MgPbSe2 in P-1, neutral fluorine interstitial, 32-site supercell, all Δμ = 0 relative to the elemental phases
functional: SevenNet-0 (machine-learned potential)
remark: doubtful
formation energy E_f: -2.8 eV

La2Fe2GeSi in P4mm, neutral vacant iron site, 24-site supercell, all Δμ = 0 relative to the elemental phases
functional: HSE06
remark: doubtful: it includes the strain energy of another functional's geometry
formation energy E_f: 0.0 eV

HfTiCu in I4mm
functional: PET-OMat-S (machine-learned potential)
lowest zone-center optical phonon frequency (negative if imaginary): 132.9 cm⁻¹

YAl(001) in Cmcm, t_film = 4.4 Å
functional: HSE06
computed electronic band gap: 0.0 eV

Cs2KIrBr6 in Fm-3m, palladium incorporated on the iridium sublattice, 1/4 substitution
functional: LDA
remark: doubtful: it includes the strain energy of another functional's geometry
energy of substitution: 0.1 eV

Ta3In in Pm-3n
functional: optB88-vdW
density of electronic states g(E) within roughly 0.4 eV on either side of the Fermi level: 1.240 states/eV per atom

cubic antiperovskite Ba3SnN, bismuth incorporated on the tin sublattice, 1/8 substitution
functional: LDA
density of electronic states g(E) within roughly 0.4 eV on either side of the Fermi level: 1.066 states/eV per atom

Hf3NbAl2 in P-3m1, V substituting for Hf (11-fold site), 1 in 18
functional: PBEsol
density of electronic states g(E) within roughly 0.4 eV on either side of the Fermi level: 0.772 states/eV per atom

Cu2CdGeSSe3 in Cm
functional: HSE06
computed electronic band gap: 1.1 eV

VSnSe4 in C2/m, free-standing 2D crystal, 1-layer slab
functional: EV93
magnetic moment per atom: 0.2 μ_B/atom

Ba2IrO4(001) in I4/mmm, t_film = 13.2 Å
functional: r2SCAN
work function φ: 2.2 eV

Ti2Se in C2/m
functional: r2SCAN
smallest interatomic separation: 2.565 Å

PtNi5Al6 in Cmmm, neutral vacant nickel site (site 2 of 3), 36-site supercell, all Δμ = 0 relative to the elemental phases
functional: r2SCAN+rVV10
formation energy E_f: 1.1 eV

Ni4Cu3Al in Pmm2, tin incorporated on the aluminum sublattice, 1/4 substitution
functional: r2SCAN
density of electronic states g(E) within roughly 0.4 eV on either side of the Fermi level: 0.783 states/eV per atom

CoNiCu3, slab model of the (11-20) surface, about 7 Å thick, with platinum in place of the outermost cobalt
functional: PBEsol
computed electronic band gap: 0.0 eV

perovskite YTiO3, scandium incorporated on the yttrium sublattice, 1/8 substitution
functional: r2SCAN
energy of substitution: 0.7 eV